First-principles data

1. orthorhombic WMoGeSi3(010) surface (space group Amm2), 9.2 Å thick film: PBE ⟨d_NN⟩ 2.546 Å, distance between the top and bottom atomic planes of the slab 7.430 Å, minimum distance between any two atoms 2.511 Å
2. rhombohedral LuRuS2(11-20) surface (space group R-3m), 5.8 Å thick film: PBE ⟨d_NN⟩ 2.446 Å, distance between the top and bottom atomic planes of the slab 3.850 Å, minimum distance between any two atoms 2.286 Å
3. hexagonal Ti4CoAlN2(11-20) surface (space group P-6m2), 4.4 Å thick film: PBEsol ⟨d_NN⟩ 2.114 Å, distance between the top and bottom atomic planes of the slab 2.892 Å, minimum distance between any two atoms 1.922 Å
4. trigonal TiS2 (space group P-3m1), atomically thin sheet, 2L: PBE+D3(BJ) ⟨d_NN⟩ 2.411 Å, vertical height h between the lowest and highest atoms 8.457 Å, average spacing between neighboring layers 5.588 Å